Computed values

With PET-OMat-S (machine-learned potential), we obtain for RhCuGa2 (I-4m2) a shear modulus (Hill average) of 37.48 GPa, a Young's modulus (Hill average) of 103.1 GPa, an elastic constant C11 of 187.6 GPa, an elastic constant C12 of 174.8 GPa, an elastic constant C13 of 82.93 GPa and an elastic constant C33 of 202.9 GPa.

Calculations on Zr$_{2}$TaNb$_{5}$Se$_{12}$ (P1) with MACE-MPA-0+D3(BJ) (machine-learned potential) yield a shear modulus (Hill average) of 25.06 GPa, a Young's modulus (Hill average) of 64.61 GPa, a Poisson's ratio (Hill average) of 0.289, a longitudinal speed of sound in a polycrystal of 3.634 km/s, a transverse speed of sound in a polycrystal of 1.979 km/s and an elastic Debye temperature of 231.0 K.

Calculations on RuCu (Amm2) with SevenNet-l3i5 (machine-learned potential) yield a shear modulus (Hill average) of 52.00 GPa, a Young's modulus (Hill average) of 143.8 GPa, a Poisson's ratio (Hill average) of 0.383, a longitudinal speed of sound in a polycrystal of 5.120 km/s, a transverse speed of sound in a polycrystal of 2.229 km/s and an elastic Debye temperature of 318.3 K.

With rVV10, we obtain for BaOBr (C2/m) a shear modulus (Hill average) of 9.14 GPa, a Young's modulus (Hill average) of 24.86 GPa and a Poisson's ratio (Hill average) of 0.360.

Calculations on BaCa2I2Br4 (C2) with DFT-PBEsol yield a shear modulus (Hill average) of 5.58 GPa, a Young's modulus (Hill average) of 15.34 GPa, a highest zone-centre vibration of the computed cell of 208.4 cm⁻¹, an energy of mixing from BaCa2Br6 and BaCa2I6 in the P-31m structure of -1.383 meV/atom, a Poisson's ratio (Hill average) of 0.375 and a longitudinal speed of sound in a polycrystal of 2.696 km/s.

Calculations on SnAs$_{2}$Se$_{4}$ (R-3m) with rVV10 yield a shear modulus (Hill average) of 26.64 GPa, a Young's modulus (Hill average) of 66.67 GPa, an elastic constant C11 of 94.07 GPa, an elastic constant C12 of 28.43 GPa, an elastic constant C13 of 29.38 GPa and an elastic constant C33 of 53.50 GPa.

With DFT-PBEsol, we obtain for pyrite-type MgSe2 (Pa-3) a shear modulus (Hill average) of 30.19 GPa, a Young's modulus (Hill average) of 76.49 GPa, an elastic constant C11 of 97.68 GPa, an elastic constant C12 of 33.12 GPa and an elastic constant C44 of 28.87 GPa.

Calculations on RhCu$_{7}$ (Fm-3m) with PET-OMat-S (machine-learned potential) yield a shear modulus (Hill average) of 52.89 GPa, a Young's modulus (Hill average) of 142.4 GPa, an elastic constant C11 of 189.2 GPa, an elastic constant C12 of 137.5 GPa, an elastic constant C44 of 85.03 GPa and a Poisson's ratio (Hill average) of 0.347.

Calculations on Mg$_{2}$Cd$_{2}$Se$_{3}$S (P1) with PET-MAD-S 1.6 (machine-learned potential) yield a shear modulus (Hill average) of 16.85 GPa, a Young's modulus (Hill average) of 45.19 GPa, a highest zone-centre vibration of the computed cell of 345.1 cm⁻¹, an energy of mixing from MgCdS2 and MgCdSe2 in the P1 structure of 1.756 meV/atom, a Poisson's ratio (Hill average) of 0.341 and a longitudinal speed of sound in a polycrystal of 4.014 km/s.

With PET-OMat-S (machine-learned potential), we obtain for Ti$_{3}$PtB$_{4}$ (Pmmm) a shear modulus (Hill average) of 162.4 GPa, a Young's modulus (Hill average) of 392.0 GPa, a Poisson's ratio (Hill average) of 0.207, a longitudinal speed of sound in a polycrystal of 7.572 km/s, a transverse speed of sound in a polycrystal of 4.601 km/s and an elastic Debye temperature of 694.8 K.

With SevenNet-l3i5 (machine-learned potential), we obtain for CaAlSi (I4$_{1}$md) a shear modulus (Hill average) of 26.79 GPa, a Young's modulus (Hill average) of 69.51 GPa, an elastic constant C11 of 86.49 GPa, an elastic constant C12 of 28.63 GPa, an elastic constant C13 of 43.87 GPa and an elastic constant C33 of 124.2 GPa.

Calculations on RbBa$_{2}$SbO (P4/mmm) with DFT-PBEsol yield a shear modulus (Hill average) of 24.87 GPa, a Young's modulus (Hill average) of 61.56 GPa, an elastic constant C11 of 73.55 GPa, an elastic constant C12 of 31.42 GPa, an elastic constant C13 of 15.54 GPa and an elastic constant C33 of 80.54 GPa.

With PET-OMAD-S (machine-learned potential), we obtain for NbVMo$_{2}$ (Imm2) a shear modulus (Hill average) of 63.59 GPa, a Young's modulus (Hill average) of 173.0 GPa, a Poisson's ratio (Hill average) of 0.360, a longitudinal speed of sound in a polycrystal of 5.646 km/s, a transverse speed of sound in a polycrystal of 2.637 km/s and an elastic Debye temperature of 356.5 K.

Calculations on PbGe$_{2}$Si$_{5}$ (Pmm2) with GFN1-xTB (tight binding) yield a shear modulus (Hill average) of 25.58 GPa, a Young's modulus (Hill average) of 68.20 GPa, a Poisson's ratio (Hill average) of 0.333, a longitudinal speed of sound in a polycrystal of 4.971 km/s, a transverse speed of sound in a polycrystal of 2.487 km/s and an elastic Debye temperature of 285.1 K.

Calculations on Ge$_{9}$Si$_{5}$ (R3m) with PET-OMAD-S (machine-learned potential) yield a shear modulus (Hill average) of 43.83 GPa, a Young's modulus (Hill average) of 109.4 GPa, an elastic constant C11 of 138.0 GPa, an elastic constant C12 of 44.19 GPa, an elastic constant C13 of 34.81 GPa and an elastic constant C33 of 146.0 GPa.

With MACE-MPA-0 (machine-learned potential), we obtain for IrCu$_{2}$Al (F-43m) a shear modulus (Hill average) of 38.75 GPa, a Young's modulus (Hill average) of 108.4 GPa, an elastic constant C11 of 185.7 GPa, an elastic constant C12 of 175.1 GPa, an elastic constant C44 of 105.2 GPa and a Poisson's ratio (Hill average) of 0.399.